EtCOOH adsorbed on bare W(110), molecular adsorption, coverage 0.88 nm⁻²; r2SCAN+rVV10; net Bader charge on the adsorbate: -1.08 e; work function change on adsorption: -0.75 eV
atomic oxygen adsorbed as a layer on Al/Co-terminated CoAl(110), lateral cell area: 0.91 nm²; RPBE//rev-vdW-DF2 (remark: not checked against measurements; the surface itself rearranges; at best metastable in rev-vdW-DF2; the program warned about an electronic state; may be far too high, as forms that rebuild the surface were set aside); mean formation energy per adsorbate (15.4 per nm², against O2(g)): -2.65 eV
m-ZrO2, nitrogen interstitial defect, charge +3, C1 symmetry, local vibrational mode: the highest of 3, mainly a stretch of O-N; RPBE at r2SCAN's lattice (remark: its lab check passed, but had no case like this); harmonic wavenumber: 1236 cm-1
clean Mo(110), surface Mo atom (bonded to H and 10 Mo, and to C of the adsorbate; level with the adsorbate-free surface's top heavy atom; one of 4 alike) beside intact adsorbed HfCp2Me2, coverage = 0.89/nm2; r2SCAN+rVV10 (remark: partly dissociated, with a bond stretched by over 18%; at best metastable, as a reacted form is lower); bond length Mo-H: 2.02 Å; shortest bond length Mo-Mo: 2.66 Å; longest bond length Mo-Mo: 3.17 Å; bond length Mo-C (to the adsorbate): 2.45 Å
tetragonal (P42/nmc) ZrO2 doped with Ta on 12.5% of the cation sites and charge-compensating vacancies on 3.12% of the cation sites, stress-free, Zr27Ta4O64 SQS supercell, one configuration; hybrid DFT (HSE06) (remark: not checked against measurements; the tetragonal cell is distorted, and is tetragonal only on average); computed band gap (counting any defect levels): 5.20 eV
C-alloyed SrTiO3 perovskite with 1 C on the Ti sublattice per 4 formula units, stress-free, space group P1, pseudocubic axes a ≤ b ≤ c; PBEsol on r2SCAN+rVV10 geometries (remark: not checked against measurements); mean Born effective charge of Sr along a: 2.58 e; mean Born effective charge of Sr along b: 2.58 e; mean Born effective charge of Sr along c: 2.55 e; mean Born effective charge of C along a: 2.53 e; mean Born effective charge of C along b: 2.93 e; mean Born effective charge of C along c: 2.10 e
gas-phase ion-pair dissociation e⁻ + TaOI → TaI⁺ + O⁻ + e⁻; r2SCAN-D4//ωB97X-D3(BJ) (remark: not checked against measurements; a ground state's spin is unsure); thermochemical threshold energy at 0 K: 13.88 eV
gas-phase ion-pair dissociation e⁻ + CHI3 → CHI2⁺ + I⁻ + e⁻; B2GP-PLYP-D3(BJ)//ωB97X-D3(BJ) (remark: not checked against measurements); thermochemical threshold energy at 0 K: 6.70 eV
CuAu-I ordered InGaAs2 (P-4m2), arsenic–gallium divacancy, ordered alloy, ground-state structure in each charge state; hybrid DFT (HSE06) (remark: not checked against measurements); relaxation volume (charge -2, Fermi level at the valence band top): -27.3 Å³; relaxation volume (charge -2, Fermi level at the conduction band bottom): -60.5 Å³; slope of the formation energy with tensile biaxial strain in the (001) plane (charge -2, Fermi level at the valence band top): 207 meV/%; slope of the formation energy with tensile strain under uniaxial stress along [100] of the tetragonal cell (charge -2, Fermi level at the valence band top, minimum over orientations): 38 meV/%; slope of the formation energy with tensile strain under uniaxial stress along [100] of the tetragonal cell (charge -2, Fermi level at the valence band top, maximum over orientations): 165 meV/%
a-SiO2 with an OH site density of 4.1 sites/nm², reaction O-H* + AlMe2(OiPr) → O-AlMe(OiPr)* + CH4 (AlMe2(OiPr) = isopropoxodimethylaluminium) at a full inhibitor layer of bis(dimethylamino)dimethylsilane (bound by SiMe2(NMe2)2 + H* → SiC4H12N* + C2H7N; 2.1 per nm²), slab cell with a surface area of 1.45 nm²; r2SCAN+rVV10 (remark: not checked against measurements; one patch of a glass that a learned potential made; the slab has a lower form); transition-state energy (relative to the separated reactants): -0.16 eV; activation barrier (from the adsorbed state): 1.27 eV; shift of the transition-state energy by the inhibitor (inhibited less uninhibited surface, each at its best site): 1.05 eV; reaction energy (from the separated reactants to the adsorbed products): -1.76 eV; reaction energy (from the separated reactants to the separated products): -1.77 eV
HfO2(-111) (monoclinic, fluorinated, F coverage 18.3 nm⁻²), Cl atom (bonded to Si, and to Hf of the surface) of intact adsorbed SiMe3Cl, coverage = 0.76/nm2; r2SCAN on r2SCAN+rVV10 geometries (remark: the surface is metastable, as it has a lower form; a bond of the surface opens); Bader charge of Cl (ground state): -0.72 e; Bader charge of Cl (with the core hole, counting its charge): 0.00 e; adsorbate's gain of Bader electrons with the core hole (which overstates the charge transfer): 0.14
CH3Br* → CH3* + Br* on the N-terminated ε-TaN(10-11) surface; optB88-vdW//rev-vdW-DF2 (remark: the same calculation in rev-vdW-DF2 missed its lab check); activation barrier from the adsorbed reactant: 0.19 eV; energy of the transition state relative to the gas-phase reactant: -1.14 eV
fluorine incorporated in place of oxygen in an amorphous Ga-Zn-O network (Ga-to-Zn ratio of 1 to 2), at an O site with original Zn–O bond lengths of 1.95, 1.97, 2.00 and 2.02 Å; hybrid DFT (HSE06) (remark: a learned potential made the glass; not checked against measurements; one site in one model; includes a lasting rearrangement of the glass); transition level below conduction band (+1/-1): -0.71 eV
SiI2CH3* → SiICH3* + I* on Si-terminated TiSi(210) (b < c < a); optB88-vdW//rev-vdW-DF2 (remark: the same calculation in rev-vdW-DF2 missed its lab check; the top lies below the separated reactants or products); activation barrier from the adsorbed reactant: 0.05 eV
gaseous CuCl(CNMe), name: chloro(methyl isocyanide)copper; B2GP-PLYP-D3(BJ)//ωB97X-D3(BJ) (remark: not checked against measurements); adiabatic electron affinity: 0.38 eV; anion vertical detachment energy: 1.15 eV
antipolar o-ZrO2 (Pbca) doped with 3.12 cat.% Y and with F on 1.56% of the anion sites, stress-free, Zr31YO63F SQS supercell, one configuration; DFT (LDA) (remark: not checked against measurements); shortest edge of the pseudocubic cell: 4.996 Å; middle edge of the pseudocubic cell: 5.043 Å; longest edge of the pseudocubic cell: 5.217 Å
a-In–Ga–Zn–O with cation ratio In:Ga:Zn = 3:1:2, In atom (bonded to 6 O; 3.86 Å from the defect) at interstitial H (charge +1; as a hydroxyl; nearest metals Zn at 2.2 Å, Ga at 2.5 Å, In at 2.6 Å, In at 2.9 Å and In at 2.9 Å); LAK on r2SCAN geometries (remark: such values missed their lab check, which had only other elements; a learned potential made the glass); quadrupole coupling C_Q of ¹¹⁵In: -181 MHz
WSi2 (I4/mmm), free-standing 0.68 nm thick (110) film, 3 ML, T = 300 K, I ∥ [1-1-1]; RPBE on rescaled r2SCAN geometries (remark: not checked against measurements); ballistic conductance per width (Fermi level shifted by -0.2 eV): 9.07 G₀/nm; ballistic conductance per width (Fermi level shifted by -0.1 eV): 8.55 G₀/nm; ballistic conductance per width (Fermi level shifted by +0.1 eV): 5.01 G₀/nm; ballistic conductance per width (Fermi level shifted by +0.2 eV): 3.67 G₀/nm
wurtzite AlN with Gd on 16.7% of the cation sites, (0001) film at +3% biaxial strain, one quasi-random Al40Gd8N48 cell, uniform polarization reversal through the layered hexagonal structure; DFT (r2SCAN); spontaneous polarization (half the charge switched along c): 106.8 μC/cm²
gaseous AsClBr, name: bromochloroarsenic; ωB97M-V//ωB97X-D3(BJ); As 4p share of the orbital emptied by vertical ionization: 72 %; Br 4p share of the orbital emptied by vertical ionization: 14 %; Cl 3p share of the orbital emptied by vertical ionization: 12 %; root-mean-square radius of the orbital emptied by vertical ionization: 1.8 Å
Mg (I4/mmm); LAK (remark: not checked against measurements; the lattice has imaginary phonons at 295 K in one or more functionals); product ρλ of resistivity and mean free path (constant mean free path, along a): 8.23 ×10⁻¹⁶ Ω m²; product ρλ of resistivity and mean free path (constant mean free path, along c): 8.28 ×10⁻¹⁶ Ω m²; product ρλ of resistivity and mean free path (constant mean free path, averaged over directions): 8.25 ×10⁻¹⁶ Ω m²
a-In–Ga–Zn–O with cation ratio In:Ga:Zn = 1:1:2, O atom (bonded to 3 In; 3.33 Å from the defect) at an O vacancy (charge +2; the missing O was bonded to 1 In, 1 Ga and 2 Zn; nearest metals Zn at 2.4 Å, In at 2.4 Å, Zn at 2.6 Å, Ga at 2.8 Å and Ga at 3.6 Å); DFT (r2SCAN) (remark: not checked against measurements; a learned potential made the glass; includes a lasting rearrangement of the glass; without the cell's charged background, about 0.2 eV higher per unit of positive charge; with the core hole its sign may differ); initial-state O 1s binding-energy shift (relative to its element's mean in the defect-free film): -0.21 eV; initial-state O 1s binding-energy shift (relative to the same atom without the defect): 0.06 eV
gas-phase reaction CrO2H2 → CrO2H + H; a collision-limit estimate on CCSD(T)//PBE0-D3(BJ) (remark: not checked against measurements; a large T1 diagnostic; the program warned about an electronic state); log10 of an upper bound on the high-pressure rate constant in s⁻¹ (200 °C): -8.6; log10 of an upper bound on the high-pressure rate constant in s⁻¹ (300 °C): -4.1; log10 of an upper bound on the high-pressure rate constant in s⁻¹ (400 °C): -1.0
monoclinic (P21/c) HfO2 with Y on 6.25% of the cation sites and Ta on 6.25% of the cation sites, stress-free, one quasi-random Hf28Y2Ta2O64 cell; hybrid DFT (HSE06) (remark: not checked against measurements); computed band gap (counting any defect levels): 5.25 eV
D022 Al3Hf(112) roughened by 0.5 monolayer of its own atoms on random lattice sites, mean of 2 realizations, slab cross-section 116 Å²; PBEsol + Boltzmann transport (remark: the same calculation in r2SCAN missed its lab check on pure metals); diffuseness 1 - p of electron scattering (share of drift momentum lost, 0 if specular): 0.864; added resistivity times thickness per surface of a thick film (averaged over current directions): 22.83 μΩ cm nm; added resistivity times thickness per surface of a thick film (current along [11-1]): 26.62 μΩ cm nm; added resistivity times thickness per surface of a thick film (current along [1-10]): 19.01 μΩ cm nm
gaseous Zr(OtBu)⁻, anion of: (tert-butoxo)zirconium; ωB97M-V//ωB97X-D3(BJ); ground-state spin multiplicity: 3
CHNH_ads → CNH_ads + H_ads on silicon-terminated Mo3Si(110); rev-vdW-DF2; C-H distance in the transition state (breaking bond): 1.80 Å; magnitude of the transition state's imaginary frequency (rigid slab): 449 cm-1; net Bader charge on the adsorbate in the transition state: -1.30 e; zero-point correction to the forward barrier: -0.15 eV
amorphous Al2O3 with 7.2 OH per nm², MoO2Br2 adsorbed, 1.11 nm² cell; HSE06-D3(BJ)//r2SCAN+rVV10 (remark: not checked against measurements; includes a surface proton's move; one patch of a glass that a learned potential made; the slab has a lower form); molecular adsorption energy (negative if bound): -1.93 eV
antipolar orthorhombic (Pbca) Hf0.5Zr0.5O2 with Mg on 3.12% of the cation sites and compensating vacancies on 1.56% of the O sites, clamped to the polar phase's (111) plane at +1% biaxial strain, in its own lowest orientation, one quasi-random Zr16Hf15MgO63 cell; DFT (LDA) (remark: not checked against measurements); shortest edge of the pseudocubic cell: 5.001 Å; middle edge of the pseudocubic cell: 5.042 Å; longest edge of the pseudocubic cell: 5.217 Å
HI adsorption complex on clean Rh(111), molecular adsorption, coverage 1.01 nm⁻²; r2SCAN+rVV10 (remark: at best metastable, as a reacted form is lower in r2SCAN+rVV10); shortest bond from adsorbate I to surface Rh: 2.63 Å; largest change in I-H bond length on adsorption: 0.074 Å
zincblende SiGe, zinc interstitial defect, ordered alloy, total magnetic moment 1 μB for q = +1 and 0 μB for q = 0; DFT (r2SCAN) (remark: such values missed their lab check); relaxation energy (charge +1, from the geometry of charge 0): 0.02 eV; Huang Rhys factor (charge +1, from the geometry of charge 0): 0.70; effective phonon energy (charge +1, along the +1/0 configuration coordinate): 26 meV; relaxation energy (charge 0, from the geometry of charge +1): 0.02 eV; Huang Rhys factor (charge 0, from the geometry of charge +1): 0.68; effective phonon energy (charge 0, along the +1/0 configuration coordinate): 25 meV
amorphous indium-gallium oxide (1:1 In:Ga), O atom (bonded to 4 In at 2.11 to 2.47 Å), quenched sample no. 1, free of defects; LAK on r2SCAN geometries (remark: such values missed their lab check; a learned potential made the glass); quadrupole coupling C_Q of ¹⁷O: -1.25 MHz